| compound | symmetry | system | method | result |
|---|---|---|---|---|
| fluorite-type PtIn2 | - | (111) biaxial strain, ε = -1.2% | LDA | theoretical energy band gap 0.00 eV |
| Li2AgBiS4 | I-42m | - | r²SCAN | m_e* 0.39 mₑ |